Computed values

crystal	space group	system	functional	remark	result
NbCoIrGa	I-4m2	Mössbauer hyperfine parameters of 193Ir	DFT (r2SCAN)	-	ΔEQ(Ir) -0.61 mm/s; zz component of the Ir electric-field-gradient tensor in its principal axis system -3.96 ×10²¹ V/m²; (Vxx − Vyy)/Vzz at the Ir site 0.00
LaCuMg2S4	Cmcm	-	HSE06 + spin-orbit coupling	-	intrinsic Saa(900 K) -565 μV K⁻¹; undoped b-axis Seebeck coefficient at 900 K -530 μV K⁻¹; Seebeck coefficient Sc of the undoped material at 900 K -336 μV K⁻¹
titanium difluoride (TiF2)	Pc	-	r²SCAN+U+rVV10	-	mean Bader basin volume V_Bader of Ti 10.4 Å3; mean Bader basin volume V_Bader of F 12.9 Å3
CoRh2Ir2	Immm	-	DFT (r2SCAN)	-	(Vxx − Vyy)/Vzz at the Co site 0.33; (Vxx − Vyy)/Vzz at the Rh site 0.25
tin/InGaAs2(001) Schottky junction	-	-	DFT (r2SCAN)	-	interfacial energy 0.46 J/m^2
cubic SiGe(110)/chalcopyrite magnesium germanium phosphide (110) heterojunction	-	-	r²SCAN+rVV10 with HSE06 band edges	not checked against measurements	conduction band offset Ec(film) − Ec(substrate) 0.11 eV
I-43d Bi4Ge3O12(110) on F-43m CdSe(110)	-	-	r²SCAN+rVV10 with HSE06 band edges	this method missed its lab check	conduction band offset Ec(film) − Ec(substrate) 1.59 eV
K2NaInAs2	Ibam	-	r²SCAN+rVV10 and r²SCAN	-	hole Fröhlich parameter αh 1.84; hole-polaron binding energy Eb 40 meV